Compound, Case, Functional, Remark, "Activation energy of diffusion for the defect in the +1 charge state, 100–400 °C [eV]", "log10 of the diffusion pre-exponential factor D_0 in cm²/s, charge state +1, 100 to 400 °C"
hydrogen interstitial in low-density a-InGaZnO4 with a density of 5.53 g cm⁻³, 168-atom sample no. 6, r²SCAN + transition-state theory, "a learned potential made the glass; the activation energy is too high, to judge by measurements", 1.24, -3.1